Calculated properties

rev-vdW-DF2 gives bond scission in HCHO* yielding CH₂* + O* on Si-terminated CoSi₂(111) after adsorption of an additional 16.1 Si atoms nm⁻² (periodic surface cell of 1.12 square nanometres) (remark: not checked against measurements) a ΔE_rxn (species adsorbed separately) of 0.25 eV. rev-vdW-DF2 predicts that the reaction AlBrI* → AlBr* + I* on Al/Sc-terminated Al3Sc(111) (remark: this method puts whole depositions too far uphill) has a ΔE_rxn (species adsorbed separately) of -0.22 eV. HSE06-D3(BJ)//r2SCAN+rVV10 predicts that the reaction MoF6 → MoF5* + F* at a full inhibitor layer of (dimethylamino)trimethylsilane (bound by SiMe3(NMe2) + H* → SiC3H9* + C2H7N; 2.8 per nm²), less one molecule per cell, on amorphous SiO₂ surface with an OH density of 4.1 nm⁻² (1.45 nm² periodic slab model) (remark: not checked against measurements; one patch of a glass that a learned potential made; the slab has a lower form) has a reaction energy with the products still adsorbed, referenced to the separated reactants of -0.66 eV. RPBE//rev-vdW-DF2 gives the elementary step HN(CH₃)₂* + * → N(CH₃)₂* + H* on NbSi₂(101̄2) with Si termination (remark: not checked against measurements) a ΔE_rxn (species adsorbed separately) of -0.28 eV. ωB97M-V//r2SCAN+rVV10 predicts that the etch step (*Si)SiCl3 → *SiCl + SiCl2(g) (SiCl2 leaving; once the site has reacted with 2 HCl) on Si(100)(2×1)-Cl, one Cl atop each dimer atom (in-plane supercell area: 1.18 nm2) (remark: r2SCAN+rVV10 missed its lab check on desorption; includes the strain of a crowded layer) has an energy change of reaction through to fully separated products of 1.27 eV and a reaction energy of the product desorption step of 0.43 eV. rev-vdW-DF2 predicts that the dissociation step *Zn(C₂H₅)₂F → *Zn(C₂H₅)F + *C₂H₅ on the (0001) facet of Ru (remark: this method puts whole depositions too far uphill) has a ΔE_rxn (species adsorbed separately) of -0.53 eV. optB88-vdW//rev-vdW-DF2 predicts that the reaction cyclo[C(CCH2)CCHCHCH]* → cyclo[C(C)CCHCHCH]* + CH2* on Ni/Si-terminated NiSi(111) (remark: not checked against measurements; the surface itself rearranges) has a ΔE_rxn (species adsorbed separately) of 0.10 eV. r2SCAN+rVV10//rev-vdW-DF2 predicts that the reaction Ti(N(CH3)2)2Cl2* → Ti(N(CH3)2)Cl2* + N(CH3)2* on Al-terminated γ-TiAl(110) (remark: this method puts whole depositions too far uphill; the slab's lower magnetic state isn't used) has a ΔE_rxn (species adsorbed separately) of 0.08 eV.